First-principles data

Crystal	Space group	Theory	Result
CaYPuO<sub>6</sub>	P-31c, trigonal	r²SCAN+U	sizes of spin moments (with spin-orbit coupling, Pu) 1.12 μB; net spin moment (with spin-orbit coupling) 0.96 μB per formula unit
MnFeNiSi	F-43m, cubic	r²SCAN	magnetisation 1.31 T; spin polarisation at Fermi level 100 %
Ag<sub>2</sub>HgAuF<sub>8</sub>	P-1, triclinic	r²SCAN	sizes of spin moments (with spin-orbit coupling, Ag) 0.30 μB; net spin moment (with spin-orbit coupling) 0.98 μB per formula unit
SbP<sub>5</sub>O<sub>15</sub>	P2<sub>1</sub>/m, monoclinic	r²SCAN+rVV10	electron mass within layers 0.60 m_e; electron density of states mass 1.4 m_e; effective density of conduction states at 300 K 4.1e+19 per cm³; distance to the next conduction band 0.37 eV; hole density of states mass 24 m_e; effective density of valence states at 300 K 2.9e+21 per cm³